Computed values

The point defect Pdᵢ in cubic scandium oxide (lowest-energy structure on the migration pathway) was studied in PBEsol (remark: a rival form or path lies close; not checked against measurements), where its lowest principal value of the elastic dipole (positive if it expands the crystal) (charge 0) equals 6.4 eV, its middle principal value of the elastic dipole (positive if it expands the crystal) (charge 0) equals 20.2 eV and its highest principal value of the elastic dipole (positive if it expands the crystal) (charge 0) equals 20.2 eV. Y_{Al}-Ga_{Al} in corundum (alumina) (global-minimum configuration found for each charge state) was studied in DD-r²SCAN (remark: the supercell may bias an open shell's anisotropy; not checked against measurements), where its lowest principal value of the elastic dipole (positive if it expands the crystal) (charge +1, Fermi level at the valence band top) equals 26.8 eV, its middle principal value of the elastic dipole (positive if it expands the crystal) (charge +1, Fermi level at the valence band top) equals 28.0 eV and its highest principal value of the elastic dipole (positive if it expands the crystal) (charge +1, Fermi level at the valence band top) equals 32.7 eV.